| compound | space group | system | theory | remark | result |
|---|---|---|---|---|---|
| ZrHfO4 | Pc, no. 7 | W–N complex (W_Hf–N_O), ordered phase of the alloy, minimum-energy defect configuration at each q | hybrid DFT (HSE06) | not checked against measurements | relaxation volume of the defect with charge -1, electron chemical potential at the VBM -0.1 Å^3; relaxation volume for q = -1, EF at the CBM -1.8 Å^3 |
| zinc-blende GaAs | F-43m | Ga on As's site next to O on As's site, in its lowest form at each charge | DD-r²SCAN | the spin is unsure | relaxation volume of the defect with charge +1, electron chemical potential at the VBM -8.9 Å^3; relaxation volume for q = +1, EF at the CBM 9.2 Å^3; lowest (most negative or least positive) strain derivative of the formation energy among defect orientations, (001) biaxial tension, charge state +1, Fermi level at the valence band maximum -20 meV/%; biaxial strain coefficient of the defect formation energy ((001) plane, tensile positive), highest value over all orientations, charge state +1, Fermi energy at the valence-band edge 93 meV/%; lowest slope of formation energy vs. tensile strain among defect orientations, uniaxial stress along [110], charge +1, Fermi level at the valence band maximum -50 meV/%; formation energy change per unit tensile strain under [110] uniaxial stress, highest value over orientations, q = +1, EF at the valence band maximum 113 meV/% |
| bixbyite In2O3 | Ia-3 | W on In's site next to Zn on In's site, in its lowest form at each charge | DFT (r2SCAN) | not checked against measurements | relaxation volume of the defect with charge +2, electron chemical potential at the VBM -4.0 Å^3; relaxation volume for q = +2, EF at the CBM 6.8 Å^3; lowest (most negative or least positive) strain derivative of the formation energy among defect orientations, (001) biaxial tension, charge state +2, Fermi level at the valence band maximum 10 meV/%; biaxial strain coefficient of the defect formation energy ((001) plane, tensile positive), highest value over all orientations, charge state +2, Fermi energy at the valence-band edge 68 meV/%; lowest slope of formation energy vs. tensile strain among defect orientations, uniaxial stress along [110], charge +2, Fermi level at the valence band maximum -13 meV/%; formation energy change per unit tensile strain under [110] uniaxial stress, highest value over orientations, q = +2, EF at the valence band maximum 31 meV/% |
| α-quartz SiO2 | - | Sn–Mg complex (Sn_Si–Mg_Si), lowest-energy configuration for each charge state | HSEsol | not checked against measurements | relaxation volume of the defect with charge -2, electron chemical potential at the VBM 26.0 Å^3; relaxation volume for q = -2, EF at the CBM -7.4 Å^3; gradient of formation energy against tensile biaxial strain, (001) plane, charge -2, p-type limit (EF at VBM) -122 meV/%; lowest slope of formation energy vs. tensile strain among defect orientations, uniaxial stress along [100], charge -2, Fermi level at the valence band maximum -85 meV/%; formation energy change per unit tensile strain under [100] uniaxial stress, highest value over orientations, q = -2, EF at the valence band maximum -38 meV/% |
| HfO2 | Pca21, no. 29 | Y–Si complex (Y_Hf–Si_Hf), lowest-energy configuration for each charge state | DFT (r2SCAN) | not checked against measurements | relaxation volume of the defect with charge -1, electron chemical potential at the VBM 9.7 Å^3; relaxation volume for q = -1, EF at the CBM 7.9 Å^3; gradient of formation energy against tensile biaxial strain, (001) plane, charge -1, p-type limit (EF at VBM) -237 meV/%; linear coefficient of E_f(ε) for uniaxial stress in the [100] direction, ε > 0 in tension, charge state -1, εF at the VBM -94 meV/% |
| 4H-SiC | P63mc, no. 186 | Sc–B complex (Sc_Si–B_Si), lowest-energy configuration for each charge state | DD-r²SCAN | not checked against measurements | relaxation volume of the defect with charge -1, electron chemical potential at the VBM 2.6 Å^3; relaxation volume for q = -1, EF at the CBM 2.2 Å^3; gradient of formation energy against tensile biaxial strain, (001) plane, charge -1, p-type limit (EF at VBM) -106 meV/%; lowest slope of formation energy vs. tensile strain among defect orientations, uniaxial stress along [100], charge -1, Fermi level at the valence band maximum -44 meV/%; formation energy change per unit tensile strain under [100] uniaxial stress, highest value over orientations, q = -1, EF at the valence band maximum -38 meV/% |
| monoclinic Ga2O3 | - | F–Be complex (F_O–Be_Ga), lowest-energy configuration for each charge state | DFT (r2SCAN) | not checked against measurements | relaxation volume of the defect with charge +1, electron chemical potential at the VBM -5.6 Å^3; relaxation volume for q = +1, EF at the CBM 1.6 Å^3 |
| zinc-blende CdTe | F-43m | Sn on Cd's site, in its lowest form at each charge | DFT (r2SCAN) | not checked against measurements | relaxation volume of the defect with charge +2, electron chemical potential at the VBM 17.5 Å^3; relaxation volume for q = +2, EF at the CBM 43.0 Å^3; gradient of formation energy against tensile biaxial strain, (001) plane, charge +2, p-type limit (EF at VBM) -29 meV/%; linear coefficient of E_f(ε) for uniaxial stress in the [110] direction, ε > 0 in tension, charge state +2, εF at the VBM -14 meV/% |